Computed values

With HISS, we obtain for USiS (P4/nmm) (+2.4% biaxial strain in the (001) plane) a magnetic moment of 0.7 μB/atom.
With DD-r²SCANH, we obtain for C$_{14}$H$_{24}$N$_2$NiO$_{15}$P$_4$ (C2/c, no. 15) (at 4 GPa) a magnetic moment of 0.0 μB/atom.
With HISS, we obtain for Co$_3$Ni$_3$Sn$_2$ (Pm, no. 6) a magnetic moment of 0.7 μB/atom.
With TPSS, we obtain for Mn$_3$GeSn$_2$ (P6/mmm, no. 191) (spins alternating (0001) planes) a magnetic moment of 0.0 μB/atom.
With LDA, we obtain for MnAlSn (P4/nmm, no. 129) (spins up-down-up-down) a magnetic moment of 0.0 μB/atom.
Calculations on PrAgAl3 (I4mm) (+0.75% biaxial strain in the (100) plane) with r²SCAN yield a magnetic moment of 0.5 μB/atom.
With HSE06, we obtain for KNaMnH$_6$ (F$\bar{4}$3m, no. 216) a magnetic moment of 0.3 μB/atom.
With SCAN+rVV10, we obtain for AmSb (R$\bar{3}$m, no. 166) a magnetic moment of 0.0 μB/atom.
Calculations on Na$_2$MnI$_6$ (Fm$\bar{3}$m, no. 225) with vdW-DF2 yield a magnetic moment of 0.4 μB/atom.
Calculations on CuSO$_4$ (I$\bar{4}$, no. 82) with r²SCAN (remark: doubtful: the cells may be in different spin or electronic states, so their differences needn't come from the stated change) yield a magnetic moment of 0.2 μB/atom.
Calculations on Cu$_2$TiO$_4$ (Fd$\bar{3}$m, no. 227) (on the lattice of Fe2TiO4) with PBEsol yield a magnetic moment of 0.3 μB/atom.
With MS0, we obtain for Ba2CoCuN (P4/mmm) (on the lattice of Ba2CoAuN) (remark: doubtful) a magnetic moment of 0.1 μB/atom.